Simulation summary

When Ca3Zn3W2O12 (#230) (temperature: 300) is calculated with Boltzmann equation in r2SCAN, the orientationally averaged κ_lat at 300 K from r2SCAN is 2.34 W/(m·K), the lowest principal lattice thermal conductivity at 300 K from the phonon Boltzmann equation with r2SCAN force constants is 2.34 W/(m·K), the max-to-min anisotropy ratio of the phonon thermal conductivity at 300 K from r²SCAN BTE calculations is 1.00, the average phonon broadening relative to mode frequency at 300 K from the BTE with the r2SCAN functional is 3.7 % and the r2SCAN BTE coherent share of κ_lat at 300 K is 31 %. When lithium dititanate (#37) is calculated with Boltzmann equation in r2SCAN, the orientationally averaged κ_lat at 300 K from r2SCAN is 5.4 W/(m·K). We ran Boltzmann equation in r2SCAN on FePS (P21/c) (temperature: 300) and found that its orientationally averaged κ_lat at 300 K from r2SCAN is 64.9 W/(m·K), its lowest principal lattice thermal conductivity at 300 K from the phonon Boltzmann equation with r2SCAN force constants is 62.19 W/(m·K), its max-to-min anisotropy ratio of the phonon thermal conductivity at 300 K from r²SCAN BTE calculations is 1.08, its average phonon broadening relative to mode frequency at 300 K from the BTE with the r2SCAN functional is 0.1 % and its r2SCAN BTE coherent share of κ_lat at 300 K is 0.0 %. When La4O2N2Se (R3m) (temperature: 300) is calculated with Boltzmann equation in r2SCAN, the orientationally averaged κ_lat at 300 K from r2SCAN is 4.4 W/(m·K). When irarsite (IrAsS) (P213) (temperature: 300) is calculated with Boltzmann equation in r2SCAN, the orientationally averaged κ_lat at 300 K from r2SCAN is 35.6 W/(m·K). We ran Boltzmann equation in r2SCAN on CuZn2GaS4 (I-4) (temperature: 300) and found that its orientationally averaged κ_lat at 300 K from r2SCAN is 16.1 W/(m·K), its lowest principal lattice thermal conductivity at 300 K from the phonon Boltzmann equation with r2SCAN force constants is 16.02 W/(m·K), its max-to-min anisotropy ratio of the phonon thermal conductivity at 300 K from r²SCAN BTE calculations is 1.01, its average phonon broadening relative to mode frequency at 300 K from the BTE with the r2SCAN functional is 2.1 % and its r2SCAN BTE coherent share of κ_lat at 300 K is 1 %. When β-tantalum oxynitride (#14) (temperature: 300) is calculated with Boltzmann equation in r2SCAN, the orientationally averaged κ_lat at 300 K from r2SCAN is 24.1 W/(m·K), the lowest principal lattice thermal conductivity at 300 K from the phonon Boltzmann equation with r2SCAN force constants is 22.81 W/(m·K), the max-to-min anisotropy ratio of the phonon thermal conductivity at 300 K from r²SCAN BTE calculations is 1.09, the average phonon broadening relative to mode frequency at 300 K from the BTE with the r2SCAN functional is 0.9 % and the r2SCAN BTE coherent share of κ_lat at 300 K is 1 %. We ran Boltzmann equation in r2SCAN on CsUTaO6 (#62) (temperature: 300) and found that its orientationally averaged κ_lat at 300 K from r2SCAN is 1.36 W/(m·K), its lowest principal lattice thermal conductivity at 300 K from the phonon Boltzmann equation with r2SCAN force constants is 1.32 W/(m·K), its max-to-min anisotropy ratio of the phonon thermal conductivity at 300 K from r²SCAN BTE calculations is 1.06, its mode-averaged phonon linewidth normalized by frequency at 300 K with the r2SCAN meta-GGA is 4.2 % and its r2SCAN BTE coherent share of κ_lat at 300 K is 36 %. When beta-osmium tetraphosphide (#2) (temperature: 300) is calculated with Boltzmann equation in r2SCAN, the orientationally averaged κ_lat at 300 K from r2SCAN is 26.3 W/(m·K), the lowest principal lattice thermal conductivity at 300 K from the phonon Boltzmann equation with r2SCAN force constants is 25.11 W/(m·K), the max-to-min anisotropy ratio of the phonon thermal conductivity at 300 K from r²SCAN BTE calculations is 1.10, the average phonon broadening relative to mode frequency at 300 K from the BTE with the r2SCAN functional is 0.4 % and the r2SCAN BTE coherent share of κ_lat at 300 K is 0.0 %. We ran Boltzmann equation in r2SCAN on CuBe3BS5 (#20) (temperature: 300) and found that its orientationally averaged κ_lat at 300 K from r2SCAN is 19.3 W/(m·K), its lowest principal lattice thermal conductivity at 300 K from the phonon Boltzmann equation with r2SCAN force constants is 16.91 W/(m·K), its max-to-min anisotropy ratio of the phonon thermal conductivity at 300 K from r²SCAN BTE calculations is 1.25, its average phonon broadening relative to mode frequency at 300 K from the BTE with the r2SCAN functional is 0.7 % and its r2SCAN BTE coherent share of κ_lat at 300 K is 2 %. We ran Boltzmann equation in r2SCAN on ScGaO3 (#160) (temperature: 300) and found that its orientationally averaged κ_lat at 300 K from r2SCAN is 13.8 W/(m·K), its lowest principal lattice thermal conductivity at 300 K from the phonon Boltzmann equation with r2SCAN force constants is 11.00 W/(m·K), its max-to-min anisotropy ratio of the phonon thermal conductivity at 300 K from r²SCAN BTE calculations is 1.39, its average phonon broadening relative to mode frequency at 300 K from the BTE with the r2SCAN functional is 2.4 % and its r2SCAN BTE coherent share of κ_lat at 300 K is 2 %. When Sr3GaN3 (#176) is calculated with Boltzmann equation in r2SCAN, the orientationally averaged κ_lat at 300 K from r2SCAN is 5.2 W/(m·K).